MgO (space group Fm-3m), Ni on Mg's site, charge +2; DFT-r2SCAN; Ni-O bond length (6 nearest O atoms) 1.93 angstrom; Ni–O stretching force constant for the 6 nearest O neighbors 5.7 eV/Å²